| compound | symmetry | case | method | remark | result |
|---|---|---|---|---|---|
| VTi | No. 129 | - | TM | - | density of states within about 0.4 eV of the Fermi level 1.571 states/eV per atom |
| Fe11Ge5 | Pm-3m | - | r2SCAN meta-GGA | - | density of states within about 0.4 eV of the Fermi level 0.717 states/eV per atom; spin polarisation near the Fermi level -43.33 %; largest spin moment on one atom 2.853 μB |
| palladium silicide (Pd₂Si) | No. 225 | - | MS-B86bl | - | density of states within about 0.4 eV of the Fermi level 0.469 states/eV per atom |
| Fe3CoPtNi3 | Fmmm | Cu substituting for Ni (site 1 of 3), 16.7% Cu | r2SCAN meta-GGA | - | density of states within about 0.4 eV of the Fermi level 0.668 states/eV per atom; spin polarisation near the Fermi level -60.38 %; largest spin moment on one atom 3.061 μB |
| Ga₇Zn₅La | No. 5 | neutral V_Zn center (next to 6 Ga and 4 Zn), 26-atom supercell | DFT-LDA | - | density of states within about 0.4 eV of the Fermi level 0.347 states/eV per atom |
| MgFe2 | P63/mmc | - | DFT-LDA | - | density of states within about 0.4 eV of the Fermi level 1.060 states/eV per atom; spin polarisation near the Fermi level -20.47 %; largest spin moment on one atom 2.137 μB |
| ordered LaNiGe₀.₅Si₀.₅ | No. 99 | - | r2SCAN meta-GGA | - | density of states within about 0.4 eV of the Fermi level 0.728 states/eV per atom |
| Zn₄PdBa₂Ge₃ | No. 21 | In_Zn center (site 1 of 3), substituted fraction x = 1/12 | DFT-LDA | - | density of states within about 0.4 eV of the Fermi level 0.277 states/eV per atom |
| BiAgAuSe₃ | No. 11 | - | DFT (PBEsol) | - | density of states within about 0.4 eV of the Fermi level 0.393 states/eV per atom; shear modulus (Hill average) 9.04 GPa; Young's modulus (Hill average) 25.08 GPa; Poisson's ratio (Hill average) 0.387; longitudinal speed of sound in a polycrystal 2.375 km/s; transverse speed of sound in a polycrystal 1.019 km/s |
| ordered NbW₀.₅Mo₀.₅Se₄ | No. 187 | Bi_Nb center, substituted fraction x = 1/6 | GFN1-xTB (tight binding) | doubtful: it relaxed to a cell whose proportions differ from the given one's by over 8% | density of states within about 0.4 eV of the Fermi level 0.522 states/eV per atom |
| AgAu₂Y₃Cd₂Mg | No. 38 | - | HSEsol+SOC | - | density of states within about 0.4 eV of the Fermi level 0.538 states/eV per atom; energy of mixing from Mg3Y3Au2Ag and Cd3Y3Au2Ag in the P-62m structure -9.014 meV/atom |
| Zn₄Cu₃Ru | No. 123 | neutral V_Ru center, 32-atom supercell | r2SCAN meta-GGA | - | density of states within about 0.4 eV of the Fermi level 0.352 states/eV per atom |